Crystal & Space group & System & Method & Remark & Substitution energy [eV] \\
\hline
MnPd5Ga & P4/mmm & Ni dopant on a Pd site (Ni(Pd)) (12-fold site), sublattice concentration 1/20 & PBEsol & - & 0.51 \\
cubic BaSnO3 & - & Co dopant on a Sn site (Co(Sn)), sublattice concentration 1/8 & r2SCAN & - & 3.63 \\
InN & F-43m & Cl dopant on a N site (Cl(N)), sublattice concentration 1/16 & SevenNet-l3i5+D3(BJ) (machine-learned potential) & - & -0.56 \\
Zr6InAl & Pm-3 & Ge dopant on an Al site (Ge(Al)), sublattice concentration 1/4 & PBEsol & - & -0.55 \\
La3Ag4Sn2Ge2 & C2/m & Al dopant on a Sn site (Al(Sn)), sublattice concentration 1/6 & SOGGA & - & 0.75 \\
HfSnS4 & C2/m & As dopant on a S site (As(S)) (next to 2 Hf and 1 Sn), sublattice concentration 1/24 & LDA & doubtful: it includes the strain energy of another functional's geometry & 2.66 \\
HgZn2SSe2 & P3m1 & Li dopant on a Hg site (Li(Hg)), sublattice concentration 1/4 & MACE-MPA-0 (machine-learned potential) & - & -1.81 \\
Pd2Si & P31m & Mn dopant on a Pd site (Mn(Pd)) (11-fold site), sublattice concentration 1/18 & r2SCAN+rVV10 & - & 0.53 \\
TiZr2TaSe8 & C2/m & Br dopant on a Se site (Br(Se)) (site 1 of 4), sublattice concentration 1/16 & SevenNet-0 (machine-learned potential) & doubtful: it includes the strain energy of another functional's geometry & -0.33 \\
SnSi5C6 & Pmm2 & Bi dopant on a Sn site (Bi(Sn)), sublattice concentration 1/6 & r2SCAN & doubtful & 2.96 \\
BaMg2Ge2 & I4/mmm & Pb dopant on a Mg site (Pb(Mg)), sublattice concentration 1/10 & MS2 & doubtful: it includes the strain energy of another functional's geometry & 0.96 \\
La8Ge3Se5 & R-3m & P dopant on a Se site (P(Se)) (site 1 of 3), sublattice concentration 1/10 & LDA & doubtful: it includes the strain energy of another functional's geometry & 1.08 \\